The (10-11) surface plane of trigonal Cu2Pt3Pd in P-3m1 (outermost layer half a plane of Pt, subsurface PdCu2) was studied in r²SCAN, where its average surface stress (f_xx + f_yy)/2 (positive in tension) equals 1.5 N/m.
The (001) surface of SmOCl in P4/nmm (ending in Cl over Sm) was studied in r²SCAN (remark: 4f levels left out), where its average surface stress (f_xx + f_yy)/2 (positive in tension) equals 1.9 N/m.
Within r²SCAN, the (001) surface plane of orthorhombic GaAuCa in Pnma (outermost layer Ca, subsurface Au) is found to have an average surface stress (f_xx + f_yy)/2 (positive in tension) of 0.9 N/m.
The (10-10) surface of RuNb3S6 in P6322 (ending in half a plane of Nb2S4 over RuNb2S4) was studied in r²SCAN, where its average surface stress (f_xx + f_yy)/2 (positive in tension) equals 0.4 N/m.
Within r²SCAN, the (10-10) surface plane of rhombohedral Zr6ON in R32 (outermost layer Zr6ON, subsurface Zr6ON) is found to have an average surface stress (f_xx + f_yy)/2 (positive in tension) of 1.8 N/m.
Within r²SCAN, the (100) surface plane of α-Bi2Pd in C2/m (outermost layer Bi, subsurface Bi and Pd) is found to have an average surface stress (f_xx + f_yy)/2 (positive in tension) of 0.3 N/m.
Within r²SCAN+U, the (10-1) surface of Bi2NiMnO6 in P21/c (ending in half a plane of O over half a plane of O, O, Bi2NiMn, O, 2 O, 2 O and O) is found to have an average surface stress (f_xx + f_yy)/2 (positive in tension) of 1.3 N/m.
The (0001) surface plane of rhombohedral Hf8C4N in R-3m (outermost layer half a plane of N, subsurface 4 Hf) was studied in r²SCAN, where its average surface stress (f_xx + f_yy)/2 (positive in tension) equals 1.5 N/m.
Within r²SCAN+rVV10, the (001) surface plane of orthorhombic AlBa3As3 in Cmce (outermost layer Ba, subsurface 2 Ba) is found to have an average surface stress (f_xx + f_yy)/2 (positive in tension) of 0.7 N/m.
The (100) surface of KBiP2S7 in P21/c (ending in KS2 over S) was studied in r²SCAN+rVV10, where its average surface stress (f_xx + f_yy)/2 (positive in tension) equals -0.1 N/m.
The (001) surface plane of orthorhombic ReNd3O7 in Cmcm (outermost layer half a plane of NdRe, subsurface 2 O) was studied in r²SCAN (remark: 4f levels left out), where its average surface stress (f_xx + f_yy)/2 (positive in tension) equals 0.0 N/m.
The (100) surface plane of C15 Ni2Sc (outermost layer half a plane of Ni, subsurface Sc) was studied in r²SCAN, where its average surface stress (f_xx + f_yy)/2 (positive in tension) equals 2.0 N/m.
The (112) surface plane of orthorhombic In4AuEu in Cmcm (outermost layer In, subsurface Au) was studied in r²SCAN, where its average surface stress (f_xx + f_yy)/2 (positive in tension) equals 1.1 N/m.
Within r²SCAN, the (001) surface plane of orthorhombic PtCaSr in Pnma (outermost layer Sr, subsurface Pt) is found to have an average surface stress (f_xx + f_yy)/2 (positive in tension) of 0.6 N/m.
Within r²SCAN+rVV10, the (101) surface of Cs2CrCl4 in I4/mmm (ending in half a plane of Cl over Cs) is found to have an average surface stress (f_xx + f_yy)/2 (positive in tension) of 0.1 N/m.
Within r²SCAN, the (101) surface of SrAu3Al2 in Pnma (ending in Sr over 2 Au) is found to have an average surface stress (f_xx + f_yy)/2 (positive in tension) of 0.5 N/m.